Calculated properties

Task: estimate the r2SCAN+rVV10//rev-vdW-DF2 result for the surface reaction HCN(ads) → CN(ads) + H(ads) on ScSi(010) with mixed Sc/Si termination (c < a < b) (remark: the same calculation in rev-vdW-DF2 missed its lab check; the program warned about an electronic state).
Answer: activation barrier from the adsorbed reactant 0.57 eV and energy of the transition state relative to the gas-phase reactant -1.32 eV

Task: estimate the r2SCAN+rVV10 result for wurtzite-type GaN with scandium substituted on 12.5% of the cation sites (cell and ions relaxed to zero stress, single Ga42Sc6N48 SQS cell).
Answer: lattice constant a 3.220 Å and lattice constant c 5.194 Å